Simulation summary

CaPd2Sb2 in #129 by DFT-r2SCAN -> density of states at the Fermi level 0.42 per eV per atom